Simulation summary

Formula	System	Theory	Remark	Result
a bilayer of SnSSe (Se-Sn-S from the bottom) on ZrSe2 in AbC BaC stacking	sites lettered from the bottom, anions in capitals, strained to a common lattice	optB86b-vdW	not checked against measurements	ΔV (top vacuum − bottom vacuum) -381.8 mV; interlayer shear mode frequency in the rigid-layer approximation 12.0 cm⁻¹; interlayer breathing frequency ωLB in the rigid-layer model 30.4 cm⁻¹
amorphous Ga-Zn oxide (Ga:Zn = 2:1)	O atom (bonded to 2 Ga and 2 Zn; 2.54 Å from the defect) at an O vacancy holding one H (charge -1; as H on metal; the missing O was bonded to 2 Ga and 1 Zn; nearest metals Ga at 1.4 Å, Zn at 1.8 Å, Ga at 2.2 Å, Ga at 3.1 Å and Ga at 3.2 Å)	r2SCAN meta-GGA	such values missed their lab check; a learned potential made the glass; metals trap two of the electrons	C_Q(¹⁷O) -3.20 MHz; ηQ 0.26